{"compound": "Sb2TaNbS8", "system": "sheet, -0.5% biaxial strain in its plane", "method": "DFT-PBE", "mean distance to the nearest neighbour [Å]": 2.497, "height between the outermost atoms [Å]": 2.914, "shortest distance from Ta to its first shell of neighbours [Å]": 2.443, "longest distance from Ta to its first shell of neighbours [Å]": 2.497}
{"compound": "GaInPSb", "space_group": "Pmm2", "system": "using the InGaAsSb cell parameters", "method": "DFT-PBE", "mean distance to the nearest neighbour [Å]": 2.652, "mean distance from the P site to its 4 nearest neighbours [Å]": 2.570}
{"compound": "Fe3Mo5Zr4", "space_group": "C2/m", "system": "under uniaxial strain of +2% in the [010] direction, other dimensions fixed", "method": "DFT-PBE", "mean distance to the nearest neighbour [Å]": 2.749, "shortest distance from Fe to its first shell of neighbours [Å]": 2.572, "longest distance from Fe to its first shell of neighbours [Å]": 2.661}
{"compound": "MgNa2GeO4", "space_group": "Pmm2", "system": "using the Na2CdGeO4 cell parameters", "method": "DFT-PBEsol", "mean distance to the nearest neighbour [Å]": 2.069, "mean distance from the Mg site to its 6 nearest neighbours [Å]": 2.137}